DFT results

Task: estimate the DFT-PBEsol result for Na<sub>5</sub>AgTe<sub>3</sub> (sodium silver telluride) (space group P3m1, trigonal).
Answer: net magnetic moment 0.00 μB/atom

Q: What does DFT-r2SCAN give for the Zr-Sn compound Zr<sub>2</sub>Sn (space group P6<sub>3</sub>/mmc, hexagonal)?
A: The resistivity at 300 K of a square wire 8 nm wide in r2SCAN is 53.2 μΩ cm.

Task: estimate the DFT-r2SCAN result for the Ba-Ga-Pb compound Ba<sub>5</sub>Ga<sub>5</sub>Pb (space group P-6m2, hexagonal).
Answer: density 5.98 g/cm³, energy above competing phases 9 meV/atom, cohesive energy 3.07 eV/atom and states at Fermi level 0.35 per eV per atom

Task: estimate the PBEsol, Reuss's bound at 300 K result for VP2 (space group C2/m).
Answer: Reuss bulk modulus at 300 K by PBEsol 161.6 GPa

Q: What does DFT-r2SCAN give for Ba<sub>3</sub>Sc<sub>2</sub>WO<sub>9</sub> (barium scandium tungsten oxide) (space group P-3m1, trigonal)?
A: The mean electron effective mass is 1.08 m_e.

Q: What does DFT-r2SCAN give for tetragonal Na5CuOTe2 (space group P4mm, No. 99)?
A: The formation energy is -0.96 eV/atom.

Q: What does DFT-r2SCAN give for the La-Co-Ni-Ga compound La<sub>2</sub>CoNiGa (space group Imm2, orthorhombic)?
A: The density is 7.42 g/cm³, the cohesive energy is 4.32 eV/atom and the states at Fermi level is 0.698 per eV per atom.

Task: estimate the r2SCAN+rVV10 result for La<sub>3</sub>Ir<sub>2</sub>C<sub>2</sub>Br<sub>2</sub> (space group Immm, orthorhombic).
Answer: highest plasma frequency of any direction 6.44 eV and difference between the highest and the lowest plasma frequency 5.86 eV